N_3≡Ge configuration, Ge substituting for the dangling-bond Ga, near the interface of SiO$_{2}$ on the polar GaN faces, SiO$_{2}$/GaN interface 1, gallium-polar (0001) orientation of the GaN, 0.6 Å into the GaN | TASK (remark: one site in one model; a metastable level in HSE06; the carrier is trapped on other atoms nearby; the same calculation in HSE06 missed its lab check) | transition level above valence band of GaN (0/-1) 2.83 eV
near-interface H interstitial at Al$_{2}$SiO$_{5}$ on GaN(0001), 5.1 Å into GaN from interface 2, N face (000$\bar{1}$) of GaN against Al$_{2}$SiO$_{5}$, bonded to 1 N at charge +1 and to 3 Ga at charge -1 | HISS (remark: one site in one model; a metastable level in HSE06; the same calculation in HSE06 missed its lab check) | transition level above valence band of GaN (0/-1) 2.37 eV
an N vacancy with added F near the interface of Si3N4 on the polar faces of GaN, 6.0 Å into the GaN from interface 2, the N face, (000-1), of GaN against Si3N4 | TASK (remark: one site in one model; the same calculation in HSE06 missed its lab check) | transition level above valence band of GaN (+2/0) 2.32 eV
missing O atom near the interface of a HfO$_{2}$ film on GaN(0001), depth 3.5 Å in a-HfO$_{2}$ from interface 2 with the N face (000$\bar{1}$) of GaN, site with 4 Hf neighbours | TASK (remark: one site in one model; one charge is only metastable; includes a wider rearrangement of the stack; a nearby site is lower; a lower state of another sort isn't counted; not converged with the cell's size; a lower structure may be missing; the same calculation in HSE06 missed its lab check) | transition level above valence band of GaN (+2/+1) 4.23 eV
H_i near the interface of Al$_{0.5}$Ga$_{0.5}$N grown pseudomorphically on GaN(0001), in the GaN layer, 5.3 Å from its Ga-polar (0001) boundary with Al$_{0.5}$Ga$_{0.5}$N (interface 1), +1 state bonded to 1 N, -1 state to 3 Ga | HSE06 (remark: one site in one model; a metastable level; this method missed its lab check) | transition level above valence band of GaN (0/-1) 2.03 eV | transition level below conduction band of GaN (0/-1) 1.18 eV | transition level below conduction band of Al0.5Ga0.5N (0/-1) 1.66 eV
missing N atom near the interface of an Al$_{2}$O$_{3}$ film on GaN(0001), Al$_{2}$O$_{3}$/GaN interface 1, gallium-polar (0001) orientation of the GaN, 1.5 Å into the GaN | HISS (remark: one site in one model; the defect moves or rebonds away from this site; includes a wider rearrangement of the stack; the same calculation in HSE06 missed its lab check) | transition level above valence band of GaN (+3/+1) 2.20 eV
Ga-vacancy defect near the interface of a pseudomorphically strained Al$_{0.25}$Ga$_{0.75}$N epilayer on GaN(0001), depth 1.6 Å in Al$_{0.25}$Ga$_{0.75}$N from interface 1, GaN Ga-face (0001) contacting Al$_{0.25}$Ga$_{0.75}$N, bonded to 4 N | TASK (remark: one site in one model; one charge is only metastable; the defect moves or rebonds away from this site; a broken-symmetry spin state; the same calculation in HSE06 missed its lab check) | transition level above valence band of GaN (+2/+1) -0.11 eV